RPBE predicts that a single Al adatom on bare WC(0001), ending in W (remark: the same calculation in r2SCAN+rVV10 missed its lab check on metal adatoms) has an adatom adsorption energy, E_ads = E(slab+atom) − E(slab) − E(atom) of -2.798 eV.

RPBE gives a single Co adatom on Cu(111) with Pd in a quarter of its top layer (remark: the same calculation in r2SCAN+rVV10 missed its lab check on metal adatoms; the added element's arrangement is assumed) an adatom adsorption energy, E_ads = E(slab+atom) − E(slab) − E(atom) of -2.335 eV.